{"formula": "bare monoclinic HfO2(-111)", "case": "surface Hf atom (bonded to 6 O, and to N of the adsorbate; 1.3 Å below the adsorbate-free surface's top heavy atom) beside intact adsorbed NMe3, coverage 0.76 per nm²", "xc": "r2SCAN ΔSCF on r2SCAN+rVV10 geometries", "remark": "its lab check passed, but had no case like this; its calibration, in a metal, may not carry over; less sure for a transition metal in a compound", "Hf 4f7/2 core-level binding energy (CLBE, from the surface's pre-adsorption vacuum level, aligned to one measured peak) [eV]": 21.63}
{"formula": "non-crystalline In-Zn oxide of metal composition In:Zn = 1:2", "case": "O atom (bonded to 4 Zn; to 3 Zn without the defect; 3.98 Å from the defect) at interstitial H (charge -1; as a hydroxyl; nearest metals Zn at 2.4 Å, Zn at 2.5 Å, Zn at 2.5 Å, Zn at 2.5 Å and In at 3.1 Å)", "xc": "LAK on r2SCAN geometries", "remark": "such values missed their lab check; a learned potential made the glass; it may ionize in a larger cell; metals trap two of the electrons, and in HSE06 such forms are almost never as stable as charge +1; includes a lasting rearrangement of the glass", "nuclear quadrupole coupling constant C_Q of ¹⁷O [MHz]": -1.81}
{"formula": "α-Al₂O₃", "sg": "R-3c, rhombohedral", "case": "silicon substitutional on aluminum neighboring a nitrogen substitutional on oxygen (Si_Al–N_O), charge-state-specific ground-state geometry", "xc": "HSE06", "remark": "not checked against measurements", "(+/0) level relative to the valence band maximum [eV]": 2.25, "pressure coefficient of the energy separation from the VBM up to the (+1/0) level [meV/GPa]": -4, "pressure coefficient of the (+1/0) transition level relative to the conduction band, as depth below the CBM [meV/GPa]": 55}
{"formula": "zinc-blende BN", "case": "magnesium substitutional on boron neighboring a carbon substitutional on boron (Mg_B–C_B), charge +1, spin 1/2, about Cs symmetry, nucleus: N with 4 B at 1.56 to 1.57 Å, 2.33 Å from the atom with the most spin, mean of 2 alike", "xc": "HSE06", "¹⁴N isotropic hyperfine coupling constant [MHz]": 5.28, "axial part b of the ¹⁴N hyperfine interaction (A∥ = a_iso + 2b) [MHz]": 4.67, "CQ(¹⁴N) [MHz]": 0.61, "quadrupolar asymmetry parameter ηQ": 0.07, "Voronoi spin population of the atom [electrons]": 0.072, "local s-channel spin population (PAW-sphere projection) [electrons]": 0.003}
{"formula": "(01-12) surface of InF₃", "case": "ligand transfer F* + Si(CH3)3(NMe2) → NMe2* + SiF(CH3)3, which hands NMe2 to a top In atom (originally bonded to 6 F), surface unit cell of 1.17 nm²", "xc": "r2SCAN+rVV10", "remark": "not checked against measurements; includes a rearrangement after desorption", "E_des of the gaseous product [eV]": -0.11}
{"formula": "the reaction SiClI3* → SiI3* + Cl* on Co/Si-terminated CoSi2(110)", "xc": "harmonic transition-state theory on RPBE//rev-vdW-DF2", "remark": "a lower path, on which other bonds change too, may exist", "log10(k_rev/s⁻¹) at 300 °C, per site at unit coverages": 0.5, "log10 of the reaction probability per incident gas molecule at 300 °C": -10.2}
{"formula": "otherwise hydrogen-terminated Si(110) surface", "case": "band of the Si-H stretch of SiH3 bonded to Si (the higher in wavenumber of 2 such; one mode per cell) at the reacting site after the step SiH3CH3(g) → SiH3* + CH3* (at two bonded surface atoms (bare Si and bare Si)), 1.3 nm² supercell", "xc": "PBEsol", "remark": "the product may have lower forms", "average bond length for the stretching mode [Å]": 1.496}
{"formula": "cubic diamond (C)", "case": "hydrogen in an interstitial position neighboring substitutional boron (Hᵢ–B_C), total magnetization (μB): 0 for q = 0, 1 for q = -1", "xc": "DD-r2SCAN", "remark": "the pair isn't bound at some charges; such values missed their lab check", "reorganisation energy λ for q = 0, starting at the q = -1 equilibrium geometry [eV]": 1.56}
{"formula": "In₀.₅Ga₀.₅As (110) surface, bare before adsorption, with 5.5 × 10¹⁴ Cl atoms/cm² adsorbed", "case": "surface unit cell of 1.46 nm²", "xc": "r2SCAN+rVV10", "remark": "a rebuilt layer, which a real surface needn't reach; from a provisional projection; the alloy is an ordered stand-in", "mean Cl-In ICOHP for added Cl bonded to 1 Ga and 1 In [eV]": -3.26, "mean In–Cl bond order ICOBI for added Cl bonded to 1 Ga and 1 In": 0.48, "avg. Cl–Ga ICOHP, added Cl bonded to 1 Ga and 1 In [eV]": -4.60, "mean Cl–Ga ICOBI bond order of added Cl atoms bonded to 1 Ga and 1 In": 0.62}
{"formula": "amorphous Si₂N₂O with NH₂, OH and NH surface densities of 1.7, 3.4 and 3.4 nm⁻², respectively", "case": "etch step (*NH)2(*O)Si(OH) + HF(g) + NH3(g) → (*NH)(*O)SiF(OH) + *NH2 + NH3(g) (HF breaking the Si-N back bond, with NH3 as the proton's relay), site: Si, initial bonds: O 1.62 Å, O 1.66 Å, N 1.70 Å, N 1.73 Å, bond broken: 1.73 Å, cell area: 1.18 nm²", "xc": "transition-state theory on RPBE//r2SCAN+rVV10", "remark": "r2SCAN+rVV10 missed its lab check on barriers; a higher saddle may lie on the way; a proton is already shared or passed in the adsorbed state; its edge-sharing tetrahedra may be unusually reactive; one patch of a glass that a learned potential made; one site of one small amorphous model; the surface is metastable, as it has a lower form", "common logarithm of the rate coefficient in s⁻¹ for crossing the barrier from the adsorbed state at 25 °C": -11.7, "common logarithm of the rate coefficient in s⁻¹ for crossing the barrier from the adsorbed state at 250 °C": -1.1, "common logarithm of the rate coefficient in s⁻¹ for crossing the barrier from the adsorbed state at 600 °C": 4.5}
{"formula": "rutile TiO₂", "sg": "P4₂/mnm, tetragonal", "case": "mercury substitutional on titanium (Hg_Ti), charge -1, spin 1/2, about Ci symmetry, nucleus: Ti with 6 O at 1.83 to 2.00 Å, 3.0 Å from the atom with the most spin, mean of 2 alike", "xc": "DD-PBE0 on HSE06 geometries", "remark": "this charge is never the stable one", "isotropic part of the ⁴⁷Ti hyperfine tensor [MHz]": 0.90, "dipolar hyperfine constant T for ⁴⁷Ti (A∥ = a_iso + 2T) [MHz]": -0.12, "⁴⁷Ti quadrupolar coupling constant [MHz]": 29.2, "Voronoi spin population of the atom [electrons]": -0.009}
{"formula": "gas-phase ligand exchange CoCl₂ + (CH₃)₃CNH₂ → Co((CH₃)₃CNH)Cl + HCl", "xc": "ωB97X-D3(BJ)", "d(Co-Cl) for the reacting bond of reactant 1 [Å]": 2.09, "Mayer bond order of the reacting Co-Cl bond in the first reactant": 1.13, "Hirshfeld partial charge on the Co atom of the first reactant [e]": 0.44, "d(H–N) of the reacting bond in the second reactant [Å]": 1.02, "Mayer bond order of the second reactant's reacting hydrogen–nitrogen bond": 0.99}
{"formula": "splitting of Sc(OH)₂(H₂O)-OSc(OH)₂(H₂O) (Sc₂O₃ model cluster) at the Sc–O bond by H₂O₂ (its O–O bond remaining unbroken) under aqueous conditions", "case": "1 M etchant, 3 extra explicit solvent waters, competing path to the lowest found, bond from metal to incoming group forms first", "xc": "LC-ωPBE-D3(BJ)/SMD//B3LYP-D4", "remark": "this method missed its lab check; the metal has fewer neighbors than in many solids, so may react far more easily than its film; the metal may hold too few waters; ωB97M-V's barriers on metals are below measured ones; forms with a further bridge, which can be much lower, were left out", "effective activation Gibbs energy at 25 °C (maximum rise above the lowest preceding minimum, reactants included) [kJ/mol]": 52.1}
{"formula": "Al(CH₃)Cl(ads) → Al(CH₃)(ads) + Cl(ads) on Al/Cu-terminated θ-CuAl₂(101)", "xc": "RPBE//rev-vdW-DF2", "energy barrier for the surface reaction from the adsorbed initial state [eV]": 0.28}
{"formula": "cubic IrAl", "sg": "Pm-3m, cubic", "case": "vacancy-mediated molybdenum diffusion, substituting for Ir, as a complex with a vacant Ir site", "xc": "r²SCAN", "remark": "this method missed its lab check; the ideal crystal is unstable in this method; may not be converged with the cell's size; a structure wasn't relaxed in its final electronic state; an upper bound", "diffusion activation energy at constant vacancy concentration [eV]": 5.43}
{"formula": "surface reaction CHCCHC_ads → CCHC_ads + CH_ads on Ir(111) with an O precoverage of 5.8 × 10¹⁴ atoms/cm²", "case": "1.03 nm² surface supercell", "xc": "r2SCAN+rVV10//rev-vdW-DF2", "remark": "the same calculation in rev-vdW-DF2 missed its lab check on clean surfaces' barriers; the barrier may be too high, as the path starts above the reactants' lowest state; the layer rearranges into a higher form than its reference, and a lower one may exist", "energy barrier for the surface reaction from the adsorbed initial state [eV]": 1.69, "ETS − E(separately adsorbed products) [eV]": 1.68}